Computed values

| Formula | Symmetry | Case | Method | Remark | Result | measured |
|---|---|---|---|---|---|---|
| HfTaSe$_{4}$ | - | point defect Cl$_{\mathrm{Se}}$ (next to 1 Hf and 2 Ta) in a sheet, 6.25% Cl doping | PBEsol | - | density of states N(E) averaged over approximately E$_{F}$ ± 0.4 eV 0.315 states/eV per atom | - |
| monoclinic W$_{2}$As$_{3}$ | C2/m | neutral point defect V$_{\mathrm{W}}$ (6-fold site), supercell of 30 atoms | PBEsol | - | average outward displacement of the defect's nearest neighbors -0.056 Å; maximum host-atom displacement 0.137 Å | - |
| tetragonal FeO (101) surface | P4$_{2}$/mmc | 7.3 Å thin film | PBEsol | not the ground state | average nearest-neighbour interatomic distance 1.868 Å; slab thickness between the outermost nuclei 6.415 Å; smallest interatomic separation 1.852 Å | - |
| orthorhombic ZrSe$_{2}$ | Pca2$_{1}$ | point defect Y$_{\mathrm{Zr}}$, substitution level 1/8 | PBEsol | - | calculated max. energy gap near E$_{F}$ 0.559 eV; calculated gap between the highest occupied and lowest unoccupied levels 0.000 eV | undoped ZrSe2 (phase not stated): band gap 1.2 eV (single crystal, 298 K, indirect, E perpendicular to c, optical transmission) |
| monoclinic Fe$_{2}$Ni$_{3}$ (100) surface | C2/m | 7.2 Å thin film | PBE | - | calculated E$_{g}$ 0.00 eV | - |
| hexagonal MoRu (11-20) surface | P-6m2 | 12.3 Å thin film | PBEsol | - | calculated E$_{g}$ 0.00 eV | bulk Mo0.5Ru0.5 (alloy): band gap 0 eV (a metal, no gap) |
| B20 NiSi | P213 | (001) surface, 4.5 Å film | WC | doubtful: it includes the strain energy of another functional's geometry | surface energy 1.34 J/m² | - |
| rhombohedral In$_{2}$PSb | R3m | - | PET-MAD-S 1.6 (machine-learned potential) | - | ΔH$_{f}$ -0.24 eV atom⁻¹ | - |